Calculated properties

Crystal  Space group  Case  Method  Result
In3Se4  Fd-3m  -  r2SCAN  modulus of rigidity 11 GPa; Young's modulus 31 GPa
hawleyite (cadmium(II) sulfide)  -  temperature: 300, mass of: S, mass: 79.0  Boltzmann equation in r2SCAN+rVV10, with S's mass set to 79  coherence fraction κC/(κP + κC) at 300 K from r2SCAN BTE calculations with one element's mass modified 0.95 %; r2SCAN BTE 4ph share of heat-carrying phonon scattering at T = 300 K with mass substitution on one element 32.1 %; phonon MFP at 50% κL accumulation at 300 K from the r2SCAN BTE with the atomic mass of one element modified 135.0 nm; κL along a at 300 K (BTE, r2SCAN, one element's mass modified) 9.33 W m-1 K-1; b-axis lattice thermal conductivity at 300 K (BTE, r2SCAN) with the atomic mass of one element changed 9.33 W m-1 K-1; lattice thermal conductivity along the c axis at 300 K (BTE, r2SCAN, one element's mass modified) 9.33 W m-1 K-1
Cu2AuGa8  P4/mmm  -  r2SCAN  magnetic moment per atom 0.00 μ_B/atom
V2Fe6Co  I4/mmm  -  r2SCAN  magnetic moment per atom 1.52 μ_B/atom
NaGaI4  I-4  -  HSE06  magnetic moment per atom 0.00 μ_B/atom
MgP2N4  R-3  -  a learned potential, at 300 K with vibrations, on a structure that the potential relaxed and DFT didn't  V(300 K) from an ML potential including phonons 10.75 Å^3/atom
Tl4SrTe3  I4/mcm  -  r2SCAN  magnetic moment per atom 0.00 μ_B/atom
WMo  Cmmm  (201) surface  r2SCAN  γ_surf 3.70 J/m2
Tl2Pd2O5  P42/mmc  -  r2SCAN  volume 14.2 Å^3/atom
Zn3Ga4N6  Pnnm  -  HSE06  computed Eg^dir 1.76 eV
Li3B4C4  P2/m  -  r2SCAN  Allen-Dynes logarithmic average frequency ωln calculated with the r2SCAN functional 61.4 meV; defect-free London length λL with the r2SCAN functional 64 nm; clean-limit coherence length (r2SCAN) 13 nm; superconducting gap variation over the Fermi surface (r2SCAN) 168 %; r2SCAN product λ⟨ω²⟩ of EPC constant and mean square phonon frequency 5064 meV²
molybdenum(V) oxide  Pmmn  -  r2SCAN+U  maximum on-site magnetic moment 0.40 μB; saturation magnetisation μ_0M_s 0.00 T; energy gain of the FM state over the most stable alternative spin configuration -121 meV per magnetic atom
Y5V2O12  P-1  -  a symmetry test for polarity (on r2SCAN+U's structure)  intrinsic coercive field 0 MV/cm
Co3ZnSi2  P4/mmm  -  r2SCAN  volume 10.8 Å^3/atom
hexagonal pentatitanium trisilicide  -  (10-11) face  r2SCAN  γ_surf 2.36 J/m2
Dy2RhCu  Fm-3m  (111) face  r2SCAN  work function Φ 3.01 eV